exchange reaction TiF4(g) + GeH4(g) → TiHF3(g) + GeH3F(g); ωB97M-V//ωB97X-D3(BJ); Eckart tunnelling factor κ at 100 °C for the highest TS 1; Eckart tunnelling factor κ at 200 °C for the highest TS 1; Eckart tunnelling factor κ at 300 °C for the highest TS 1; Eckart tunnelling factor κ at 400 °C for the highest TS 1
exchange reaction WO(CH3)3Cl(g) + Al(CH3)3(g) → WO(CH3)4(g) + Al(CH3)2Cl(g); ωB97M-V//ωB97X-D3(BJ); Eckart tunnelling factor κ at 100 °C for the highest TS 1; Eckart tunnelling factor κ at 200 °C for the highest TS 1; Eckart tunnelling factor κ at 300 °C for the highest TS 1; Eckart tunnelling factor κ at 400 °C for the highest TS 1
the gas-phase abstraction Zn(CH3)2 + O → Zn(CH2)(CH3) + OH; ωB97M-V//ωB97X-D3(BJ); Eckart tunnelling factor κ at 100 °C for the highest TS 1; Eckart tunnelling factor κ at 200 °C for the highest TS 1; Eckart tunnelling factor κ at 300 °C for the highest TS 1; Eckart tunnelling factor κ at 400 °C for the highest TS 1
the gas-phase abstraction Rh(EtCp)(CO)2 + O → Rh(cyclo[C(CH2CH2)CHCHCHCH])(CO)2 + OH; ωB97M-V//ωB97X-D3(BJ); Eckart tunnelling factor κ at 100 °C for the highest TS 1; Eckart tunnelling factor κ at 200 °C for the highest TS 1; Eckart tunnelling factor κ at 300 °C for the highest TS 1; Eckart tunnelling factor κ at 400 °C for the highest TS 1
gas-phase conversion of GeCl(OCH3)3 to Ge(OCH3)4 via protonolysis by CH3OH with release of HCl; ωB97M-V//ωB97X-D3(BJ); Eckart tunnelling factor κ at 100 °C for the highest TS 1; Eckart tunnelling factor κ at 200 °C for the highest TS 1; Eckart tunnelling factor κ at 300 °C for the highest TS 1; Eckart tunnelling factor κ at 400 °C for the highest TS 1
the gas-phase ligand exchange HfH3(CH3O) + AlH3 → HfH4 + AlH2(CH3O); ωB97M-V//ωB97X-D3(BJ); Eckart tunnelling factor κ at 100 °C for the highest TS 1; Eckart tunnelling factor κ at 200 °C for the highest TS 1; Eckart tunnelling factor κ at 300 °C for the highest TS 1; Eckart tunnelling factor κ at 400 °C for the highest TS 1
the gas-phase protolysis PtF6 + HBr → PtBrF5 + HF; ωB97M-V//ωB97X-D3(BJ); Eckart tunnelling factor κ at 100 °C for the highest TS 1; Eckart tunnelling factor κ at 200 °C for the highest TS 1; Eckart tunnelling factor κ at 300 °C for the highest TS 1; Eckart tunnelling factor κ at 400 °C for the highest TS 1
the gas-phase abstraction Ga(C2H5)3 + NH2 → Ga(CH3CH)(C2H5)2 + NH3; ωB97M-V//ωB97X-D3(BJ); Eckart tunnelling factor κ at 100 °C for the highest TS 1; Eckart tunnelling factor κ at 200 °C for the highest TS 1; Eckart tunnelling factor κ at 300 °C for the highest TS 1; Eckart tunnelling factor κ at 400 °C for the highest TS 1
gas-phase conversion of Al(CH3)3 to Al(CH3CH2O)(CH3)2 via protonolysis by CH3CH2OH with release of CH4; ωB97M-V//ωB97X-D3(BJ); Eckart tunnelling factor κ at 100 °C for the highest TS 1; Eckart tunnelling factor κ at 200 °C for the highest TS 1; Eckart tunnelling factor κ at 300 °C for the highest TS 1; Eckart tunnelling factor κ at 400 °C for the highest TS 1
the gas-phase protolysis Pt(CH3)Cl(CO)2 + HCl → PtCl2(CO)2 + CH4; ωB97M-V//ωB97X-D3(BJ); Eckart tunnelling factor κ at 100 °C for the highest TS 1.5; Eckart tunnelling factor κ at 200 °C for the highest TS 1.3; Eckart tunnelling factor κ at 300 °C for the highest TS 1.2; Eckart tunnelling factor κ at 400 °C for the highest TS 1.1
the gas-phase protolysis SiH2F2 + H2 → SiH3F + HF; ωB97M-V//ωB97X-D3(BJ); Eckart tunnelling factor κ at 100 °C for the highest TS 2.1; Eckart tunnelling factor κ at 200 °C for the highest TS 1.6; Eckart tunnelling factor κ at 300 °C for the highest TS 1.4; Eckart tunnelling factor κ at 400 °C for the highest TS 1.2
gas-phase abstraction pathway from YCl3 + SiCl3 to YCl2 + SiCl4; ωB97M-V//ωB97X-D3(BJ); Eckart tunnelling factor κ at 100 °C for the highest TS 1; Eckart tunnelling factor κ at 200 °C for the highest TS 1; Eckart tunnelling factor κ at 300 °C for the highest TS 1; Eckart tunnelling factor κ at 400 °C for the highest TS 1